DFT results

| compound | symmetry | case | method | result |
|---|---|---|---|---|
| Bi7 In1 S12 | Pm | face: (0 0 1) | a learned potential, on slabs that it relaxed and DFT didn't | Wulff-averaged surface energy from slabs optimized by a machine learning interatomic potential without DFT relaxation 0.41 J m⁻²; relative area of the predominant {hkl} family on the equilibrium crystal shape (ECS), from MLIP-optimized slabs without DFT reoptimization 37 %; flatness of the Wulff construction from slabs optimized with a machine-learned interatomic potential and not with DFT 1.8; equilibrium morphology elongation (slabs optimised with an ML potential, not with DFT) 1; sphericity of the equilibrium crystal shape from slabs relaxed with a machine-learning potential rather than DFT 0.88; area fraction of {001} facets in the Wulff shape (MLIP-relaxed slabs, no DFT relaxation) 5 % |
| L12 TiCo3 | Pm-3m | - | a learned potential, on slabs that it relaxed and DFT didn't | Wulff-averaged surface energy from slabs optimized by a machine learning interatomic potential without DFT relaxation 2.81 J m⁻²; relative area of the predominant {hkl} family on the equilibrium crystal shape (ECS), from MLIP-optimized slabs without DFT reoptimization 30 %; flatness of the Wulff construction from slabs optimized with a machine-learned interatomic potential and not with DFT 1; equilibrium morphology elongation (slabs optimised with an ML potential, not with DFT) 1; sphericity of the equilibrium crystal shape from slabs relaxed with a machine-learning potential rather than DFT 0.98 |
| In1 Sc4 Zr4 | I4/mmm | face: (0 0 1) | a learned potential, on slabs that it relaxed and DFT didn't | Wulff-averaged surface energy from slabs optimized by a machine learning interatomic potential without DFT relaxation 1.62 J m⁻²; relative area of the predominant {hkl} family on the equilibrium crystal shape (ECS), from MLIP-optimized slabs without DFT reoptimization 33 %; flatness of the Wulff construction from slabs optimized with a machine-learned interatomic potential and not with DFT 1.01; equilibrium morphology elongation (slabs optimised with an ML potential, not with DFT) 1; sphericity of the equilibrium crystal shape from slabs relaxed with a machine-learning potential rather than DFT 0.96; area fraction of {001} facets in the Wulff shape (MLIP-relaxed slabs, no DFT relaxation) 12 % |
| L12 TiPt3 | - | - | a learned potential, on slabs that it relaxed and DFT didn't | Wulff-averaged surface energy from slabs optimized by a machine learning interatomic potential without DFT relaxation 2.53 J m⁻²; relative area of the predominant {hkl} family on the equilibrium crystal shape (ECS), from MLIP-optimized slabs without DFT reoptimization 72 %; flatness of the Wulff construction from slabs optimized with a machine-learned interatomic potential and not with DFT 1; equilibrium morphology elongation (slabs optimised with an ML potential, not with DFT) 1; sphericity of the equilibrium crystal shape from slabs relaxed with a machine-learning potential rather than DFT 0.92 |
| Ba1 Cu2 O4 | P4/mnc | - | a learned potential, on slabs that it relaxed and DFT didn't | Wulff-averaged surface energy from slabs optimized by a machine learning interatomic potential without DFT relaxation 0.67 J m⁻²; relative area of the predominant {hkl} family on the equilibrium crystal shape (ECS), from MLIP-optimized slabs without DFT reoptimization 81 %; flatness of the Wulff construction from slabs optimized with a machine-learned interatomic potential and not with DFT 1; equilibrium morphology elongation (slabs optimised with an ML potential, not with DFT) 2.69; sphericity of the equilibrium crystal shape from slabs relaxed with a machine-learning potential rather than DFT 0.77 |
| Ag1 In2 K1 S4 | I-42m | face: (0 0 1) | a learned potential, on slabs that it relaxed and DFT didn't | Wulff-averaged surface energy from slabs optimized by a machine learning interatomic potential without DFT relaxation 0.29 J m⁻²; relative area of the predominant {hkl} family on the equilibrium crystal shape (ECS), from MLIP-optimized slabs without DFT reoptimization 63 %; flatness of the Wulff construction from slabs optimized with a machine-learned interatomic potential and not with DFT 1.14; equilibrium morphology elongation (slabs optimised with an ML potential, not with DFT) 1; sphericity of the equilibrium crystal shape from slabs relaxed with a machine-learning potential rather than DFT 0.82; area fraction of {001} facets in the Wulff shape (MLIP-relaxed slabs, no DFT relaxation) 35 % |
| Cd1 Ge1 K2 O4 | I-42m | face: (0 0 1) | a learned potential, on slabs that it relaxed and DFT didn't | Wulff-averaged surface energy from slabs optimized by a machine learning interatomic potential without DFT relaxation 0.57 J m⁻²; relative area of the predominant {hkl} family on the equilibrium crystal shape (ECS), from MLIP-optimized slabs without DFT reoptimization 39 %; flatness of the Wulff construction from slabs optimized with a machine-learned interatomic potential and not with DFT 1; equilibrium morphology elongation (slabs optimised with an ML potential, not with DFT) 1.58; sphericity of the equilibrium crystal shape from slabs relaxed with a machine-learning potential rather than DFT 0.91; area fraction of {001} facets in the Wulff shape (MLIP-relaxed slabs, no DFT relaxation) 12 % |
| Mg1 Te1 | Pa-3 | - | a learned potential, on slabs that it relaxed and DFT didn't | Wulff-averaged surface energy from slabs optimized by a machine learning interatomic potential without DFT relaxation 0.43 J m⁻²; relative area of the predominant {hkl} family on the equilibrium crystal shape (ECS), from MLIP-optimized slabs without DFT reoptimization 56 %; flatness of the Wulff construction from slabs optimized with a machine-learned interatomic potential and not with DFT 1; equilibrium morphology elongation (slabs optimised with an ML potential, not with DFT) 1; sphericity of the equilibrium crystal shape from slabs relaxed with a machine-learning potential rather than DFT 0.93 |
| Ba1 O2 Zn1 | P3_121 | - | a learned potential, on slabs that it relaxed and DFT didn't | Wulff-averaged surface energy from slabs optimized by a machine learning interatomic potential without DFT relaxation 1.05 J m⁻²; relative area of the predominant {hkl} family on the equilibrium crystal shape (ECS), from MLIP-optimized slabs without DFT reoptimization 20 %; flatness of the Wulff construction from slabs optimized with a machine-learned interatomic potential and not with DFT 1.12; equilibrium morphology elongation (slabs optimised with an ML potential, not with DFT) 1; sphericity of the equilibrium crystal shape from slabs relaxed with a machine-learning potential rather than DFT 0.97 |
| Bi2 Co2 Fe4 Ga1 | Cmcm | - | a learned potential, on slabs that it relaxed and DFT didn't | Wulff-averaged surface energy from slabs optimized by a machine learning interatomic potential without DFT relaxation 1.03 J m⁻²; relative area of the predominant {hkl} family on the equilibrium crystal shape (ECS), from MLIP-optimized slabs without DFT reoptimization 55 %; flatness of the Wulff construction from slabs optimized with a machine-learned interatomic potential and not with DFT 1.23; equilibrium morphology elongation (slabs optimised with an ML potential, not with DFT) 1.48; sphericity of the equilibrium crystal shape from slabs relaxed with a machine-learning potential rather than DFT 0.89 |
| Cu4 Li1 Mg1 | F-43m | face: (1 0 0) | a learned potential, on slabs that it relaxed and DFT didn't | Wulff-averaged surface energy from slabs optimized by a machine learning interatomic potential without DFT relaxation 1.34 J m⁻²; relative area of the predominant {hkl} family on the equilibrium crystal shape (ECS), from MLIP-optimized slabs without DFT reoptimization 38 %; flatness of the Wulff construction from slabs optimized with a machine-learned interatomic potential and not with DFT 1; equilibrium morphology elongation (slabs optimised with an ML potential, not with DFT) 1; sphericity of the equilibrium crystal shape from slabs relaxed with a machine-learning potential rather than DFT 0.98; area fraction of {100} facets in the Wulff shape (MLIP-relaxed slabs, no DFT relaxation) 12 % |
| HoSc3Se | Pbcm | - | a learned potential, on slabs that it relaxed and DFT didn't | Wulff-averaged surface energy from slabs optimized by a machine learning interatomic potential without DFT relaxation 0.86 J m⁻²; relative area of the predominant {hkl} family on the equilibrium crystal shape (ECS), from MLIP-optimized slabs without DFT reoptimization 52 %; flatness of the Wulff construction from slabs optimized with a machine-learned interatomic potential and not with DFT 1.98; equilibrium morphology elongation (slabs optimised with an ML potential, not with DFT) 1.01; sphericity of the equilibrium crystal shape from slabs relaxed with a machine-learning potential rather than DFT 0.81 |
| K3CuF6 | P21/c | - | a learned potential, on slabs that it relaxed and DFT didn't | Wulff-averaged surface energy from slabs optimized by a machine learning interatomic potential without DFT relaxation 0.46 J m⁻²; relative area of the predominant {hkl} family on the equilibrium crystal shape (ECS), from MLIP-optimized slabs without DFT reoptimization 34 %; flatness of the Wulff construction from slabs optimized with a machine-learned interatomic potential and not with DFT 1.06; equilibrium morphology elongation (slabs optimised with an ML potential, not with DFT) 1.02; sphericity of the equilibrium crystal shape from slabs relaxed with a machine-learning potential rather than DFT 0.94 |
| Hg1 Rb2 Se2 | I4/mmm | - | a learned potential, on slabs that it relaxed and DFT didn't | Wulff-averaged surface energy from slabs optimized by a machine learning interatomic potential without DFT relaxation 0.17 J m⁻²; relative area of the predominant {hkl} family on the equilibrium crystal shape (ECS), from MLIP-optimized slabs without DFT reoptimization 62 %; flatness of the Wulff construction from slabs optimized with a machine-learned interatomic potential and not with DFT 1.22; equilibrium morphology elongation (slabs optimised with an ML potential, not with DFT) 1; sphericity of the equilibrium crystal shape from slabs relaxed with a machine-learning potential rather than DFT 0.80 |
| B16 Ga4 Hf2 Mg2 Sc5 | P-6m2 | - | a learned potential, on slabs that it relaxed and DFT didn't | Wulff-averaged surface energy from slabs optimized by a machine learning interatomic potential without DFT relaxation 1.38 J m⁻²; relative area of the predominant {hkl} family on the equilibrium crystal shape (ECS), from MLIP-optimized slabs without DFT reoptimization 60 %; flatness of the Wulff construction from slabs optimized with a machine-learned interatomic potential and not with DFT 3.64; equilibrium morphology elongation (slabs optimised with an ML potential, not with DFT) 1; sphericity of the equilibrium crystal shape from slabs relaxed with a machine-learning potential rather than DFT 0.72 |
| chalcopyrite ZnSnP2 | I-42d | - | a learned potential, on slabs that it relaxed and DFT didn't | Wulff-averaged surface energy from slabs optimized by a machine learning interatomic potential without DFT relaxation 1.02 J m⁻²; relative area of the predominant {hkl} family on the equilibrium crystal shape (ECS), from MLIP-optimized slabs without DFT reoptimization 27 %; flatness of the Wulff construction from slabs optimized with a machine-learned interatomic potential and not with DFT 1; equilibrium morphology elongation (slabs optimised with an ML potential, not with DFT) 1.02; sphericity of the equilibrium crystal shape from slabs relaxed with a machine-learning potential rather than DFT 0.97 |
| B2 Ca1 Fe3 | P6/mmm | - | a learned potential, on slabs that it relaxed and DFT didn't | Wulff-averaged surface energy from slabs optimized by a machine learning interatomic potential without DFT relaxation 2.06 J m⁻²; relative area of the predominant {hkl} family on the equilibrium crystal shape (ECS), from MLIP-optimized slabs without DFT reoptimization 23 %; flatness of the Wulff construction from slabs optimized with a machine-learned interatomic potential and not with DFT 1.15; equilibrium morphology elongation (slabs optimised with an ML potential, not with DFT) 1; sphericity of the equilibrium crystal shape from slabs relaxed with a machine-learning potential rather than DFT 0.97 |
| Ge1 N24 Sc27 | P3m1 | face: (1 0 15) | a learned potential, on slabs that it relaxed and DFT didn't | Wulff-averaged surface energy from slabs optimized by a machine learning interatomic potential without DFT relaxation 2.20 J m⁻²; relative area of the predominant {hkl} family on the equilibrium crystal shape (ECS), from MLIP-optimized slabs without DFT reoptimization 38 %; flatness of the Wulff construction from slabs optimized with a machine-learned interatomic potential and not with DFT 1.49; equilibrium morphology elongation (slabs optimised with an ML potential, not with DFT) 1; sphericity of the equilibrium crystal shape from slabs relaxed with a machine-learning potential rather than DFT 0.90; area fraction of {1 0 15} facets in the Wulff shape (MLIP-relaxed slabs, no DFT relaxation) 0.00 % |
| Ti4V5 | I4/mmm | face: (0 0 1) | a learned potential, on slabs that it relaxed and DFT didn't | Wulff-averaged surface energy from slabs optimized by a machine learning interatomic potential without DFT relaxation 2.29 J m⁻²; relative area of the predominant {hkl} family on the equilibrium crystal shape (ECS), from MLIP-optimized slabs without DFT reoptimization 15 %; flatness of the Wulff construction from slabs optimized with a machine-learned interatomic potential and not with DFT 1; equilibrium morphology elongation (slabs optimised with an ML potential, not with DFT) 1.12; sphericity of the equilibrium crystal shape from slabs relaxed with a machine-learning potential rather than DFT 0.98; area fraction of {001} facets in the Wulff shape (MLIP-relaxed slabs, no DFT relaxation) 4 % |
| SrLaCrGeO6 | F-43m | - | a learned potential, on slabs that it relaxed and DFT didn't | Wulff-averaged surface energy from slabs optimized by a machine learning interatomic potential without DFT relaxation 1.67 J m⁻²; relative area of the predominant {hkl} family on the equilibrium crystal shape (ECS), from MLIP-optimized slabs without DFT reoptimization 47 %; flatness of the Wulff construction from slabs optimized with a machine-learned interatomic potential and not with DFT 1; equilibrium morphology elongation (slabs optimised with an ML potential, not with DFT) 1; sphericity of the equilibrium crystal shape from slabs relaxed with a machine-learning potential rather than DFT 0.98 |
| Cs2 O12 Te3 Zr1 | P4_332 | - | a learned potential, on slabs that it relaxed and DFT didn't | Wulff-averaged surface energy from slabs optimized by a machine learning interatomic potential without DFT relaxation 1.26 J m⁻²; relative area of the predominant {hkl} family on the equilibrium crystal shape (ECS), from MLIP-optimized slabs without DFT reoptimization 86 %; flatness of the Wulff construction from slabs optimized with a machine-learned interatomic potential and not with DFT 1; equilibrium morphology elongation (slabs optimised with an ML potential, not with DFT) 1; sphericity of the equilibrium crystal shape from slabs relaxed with a machine-learning potential rather than DFT 0.96 |
| Al1 H1 O4 Sr3 | I4/mcm | face: (0 0 1) | a learned potential, on slabs that it relaxed and DFT didn't | Wulff-averaged surface energy from slabs optimized by a machine learning interatomic potential without DFT relaxation 1.02 J m⁻²; relative area of the predominant {hkl} family on the equilibrium crystal shape (ECS), from MLIP-optimized slabs without DFT reoptimization 61 %; flatness of the Wulff construction from slabs optimized with a machine-learned interatomic potential and not with DFT 1; equilibrium morphology elongation (slabs optimised with an ML potential, not with DFT) 1.17; sphericity of the equilibrium crystal shape from slabs relaxed with a machine-learning potential rather than DFT 0.91; area fraction of {001} facets in the Wulff shape (MLIP-relaxed slabs, no DFT relaxation) 0.00 % |
| K2 O9 Si4 | I-4 | - | a learned potential, on slabs that it relaxed and DFT didn't | Wulff-averaged surface energy from slabs optimized by a machine learning interatomic potential without DFT relaxation 0.49 J m⁻²; relative area of the predominant {hkl} family on the equilibrium crystal shape (ECS), from MLIP-optimized slabs without DFT reoptimization 86 %; flatness of the Wulff construction from slabs optimized with a machine-learned interatomic potential and not with DFT 1; equilibrium morphology elongation (slabs optimised with an ML potential, not with DFT) 3.8; sphericity of the equilibrium crystal shape from slabs relaxed with a machine-learning potential rather than DFT 0.71 |
| ScZr5GeN2Te | Pmmn | - | a learned potential, on slabs that it relaxed and DFT didn't | Wulff-averaged surface energy from slabs optimized by a machine learning interatomic potential without DFT relaxation 1.72 J m⁻²; relative area of the predominant {hkl} family on the equilibrium crystal shape (ECS), from MLIP-optimized slabs without DFT reoptimization 25 %; flatness of the Wulff construction from slabs optimized with a machine-learned interatomic potential and not with DFT 1.31; equilibrium morphology elongation (slabs optimised with an ML potential, not with DFT) 1.17; sphericity of the equilibrium crystal shape from slabs relaxed with a machine-learning potential rather than DFT 0.93 |